Calculated properties

Formula, Symmetry, Case, Theory, Remark, Electronic density of states near the Fermi level (within about 0.4 eV) [states/eV per atom]
tetragonal LaPd2Sb2, #129, "neutral Sb vacancy defect (Vac(Sb)) (4-fold site), 30-atom cell", GGA-PBEsol, -, 0.455
hexagonal LiHg3, #194, -, GGA-PBEsol, -, 0.255
hexagonal LaVGe3, #194, "K-for-La substitution (K(La)), 1 in 6", GGA-PBEsol, -, 0.425
Al2Cu, Cmcm, "Ga substituting for Al (next to 8 Al and 4 Cu), 1 in 24", GGA-PBEsol, -, 0.335
orthorhombic ZrTiN, #65, "O-for-N substitution (O(N)) (next to 2 Ti and 4 Zr), 25% O", GGA-PBE, -, 0.558
CaMg3, Fm-3m, "Au substituting for Mg (next to 8 Mg), 1 in 24", GGA-PBEsol, -, 0.528
rhombohedral Ta8C5, #166, -, r²SCAN, -, 0.394
trigonal TaMoS3Se, #156, "neutral Mo-on-Ta antisite (Mo(Ta)), 24-atom cell", optB88-vdW, doubtful, 0.299